According to DFT (r2SCAN), oxygen vacancy with incorporated nitrogen near the interface between amorphous Al2O3 and the amorphous InGa3Zn2O8 beneath it (1.2 Å into the amorphous Al2O3 from interface 1) (remark: one site in one model; shallow levels aren't counted; a charge that is stable in HSE06 wasn't tried in r2SCAN) has a lowest-formation-energy charge state with the Fermi level at the valence band edge of amorphous InGa3Zn2O8 of 1 e and a thermodynamically stable charge state for EF at the a-InGa3Zn2O8 CBM of -1 e.